Simulation summary

compound & symmetry & case & theory & remark & ³¹P HFC Axx (principal value of smallest magnitude) [MHz] & intermediate-magnitude principal value of the ³¹P hyperfine tensor [MHz] & largest-magnitude principal value of the ³¹P hyperfine tensor [MHz] \\
\hline
zinc-blende InP & - & Si-on-P substitution (Si_P), charge 0, spin 1/2, about Cs symmetry, nucleus: P with 4 In at 2.55 to 2.57 Å, 4.16 Å from the atom with the most spin & HSE06 hybrid DFT & sensitive to the k-mesh; the isotropic part lacks core polarization & -1.32 & -1.43 & 30.7 \\
diamond-cubic Ge & Fd-3m & Bi on Ge's site next to P on Ge's site, at the measured lattice, charge +1, spin 1/2, about Cs symmetry, nucleus: P with 3 Ge at 2.37 to 2.38 Å and 1 Bi at 2.76 Å, part of the defect and with the most spin & HSE06 hybrid DFT & this charge is never the stable one; the isotropic part lacks core polarization & 415 & 416 & 652 \\
wurtzite GaN & P63mc & Mn-P pair (Mn_Ga–P_N), charge +2, spin 1, about C3v symmetry, nucleus: P with 1 Mn at 2.16 Å and 3 Ga at 2.27 Å, part of the defect, 2.16 Å from the atom with the most spin & HSE06 hybrid DFT & the isotropic part lacks core polarization & -19.8 & -19.8 & -93.5 \\
ZrSiO4 & I41/amd & P on Si's site next to P on Si's site, charge +1, spin 1/2, about Cs symmetry, nucleus: P with 4 O at 1.52 to 1.55 Å, part of the defect, 3.7 Å from the atom with the most spin & HSE06 hybrid DFT & this charge is never the stable one; the isotropic part lacks core polarization & -0.43 & -1.89 & 6.83 \\